We ran r2SCAN on substitutional Cl on Mo sites at the (114)[1-10] symmetric tilt grain boundary of C11b-MoSi2 (substituting on the most open Mo site, one solute atom per 0.81 nm²) (remark: not checked against measurements; the solute relaxes over 1 Å off that site) and found that its solute segregation energy, referenced to a substitutional site in bulk MoSi2 (negative values favour segregation) is -2.34 eV.